Simulation summary

[r²SCAN+rVV10] atomic N adsorbed on amorphous SiO2 with 4.1 Si-CH3 per nm², coverage of 0.69 nm⁻² (remark: one small patch, and a learned potential made the glass; at best metastable, as a reacted form is lower in r2SCAN+rVV10; a bond of the surface opens): slab deformation energy = 3.41 eV, interaction energy of the deformed adsorbate and surface = -4.29 eV, dispersion component of the adsorption energy from the nonlocal correlation functional = -0.08 eV, ΔZPE of adsorption = 0.10 eV, highest harmonic ν̃ of the adsorbate = 1063 cm^-1